First-principles data

Task: estimate the DFT (r2SCAN) result for oxygen vacancy near the interface of (0001)-oriented GaN with HfO<sub>2</sub> (0.8 Å into the amorphous HfO2 from interface 1, the Ga face, (0001), of GaN against HfO2, at a site bonded to 1 Ga + 2 Hf, Fermi level at the VBM of GaN, against O2 molecules) (remark: one site in one model; includes a wider rearrangement of the stack; not converged with the cell's size; not checked against measurements).
Answer: formation energy (charge +1) 3.66 eV and formation energy (charge 0) 5.14 eV

Q: What does DFT (r2SCAN) give for substitutional In on the P site near the In-terminated InP(001) surface covered with Al<sub>2</sub>O<sub>3</sub> (7.8 Å into the InP from interface 2, the lower cation-terminated (001) face of InP against Al2O3, at a site bonded to 4 In, Fermi level at the VBM of InP, against tetragonal In and black P) (remark: one site in one model; includes a wider rearrangement of the stack; not checked against measurements)?
A: The formation energy (charge +3) is 2.46 eV.